intermetallic CdSnBi2 (No. 122); PET-OMAD-S (machine-learned potential); shear modulus (VRH average): 11.11 GPa; polycrystalline Young's modulus (Hill): 30.19 GPa; elastic stiffness constant C11: 44.27 GPa; elastic stiffness constant C12: 31.77 GPa; elastic stiffness constant C13: 30.96 GPa; elastic stiffness constant C33: 45.24 GPa
w-BN (P63mc), Pt substituting for B, 1 in 24; DFT-r2SCAN; total spin magnetic moment of the cell: 0.999 Bohr magnetons; maximum local spin moment: 0.451 Bohr magnetons
Sr2Si2S3O3 (No. 69); SevenNet-l3i5 (machine-learned potential); θ_D from the mean sound velocity: 516.5 K
palladium bismuth telluride PdBiTe (No. 198); DFT-r2SCAN; formation enthalpy: -0.4 eV atom⁻¹